Simulation summary

Task: estimate the HISS+SOC result for a Se atom occupying a Te lattice site (Se_Te) in a sheet of germanium telluride (6.25% Se).
Answer: theoretical widest gap near the Fermi level 2.402 eV and theoretical gap between filled and empty levels 2.402 eV